The N-La pair (N_O–La_Zr) in monoclinic zirconia (charge -1, spin 1/2, on the O site with 4 Zr at a mean 2.21 Å, about C1 symmetry, nucleus: Zr with 6 O at 2.05 to 2.36 Å and 1 N at 2.19 Å, 2.19 Å from the atom with the most spin) was studied in r²SCAN on HSE06 geometries (remark: this charge is never the stable one), where its quadrupolar coupling constant of ⁹¹Zr equals -30.1 MHz and its atomic spin population (Voronoi partitioning) equals -0.005 electrons.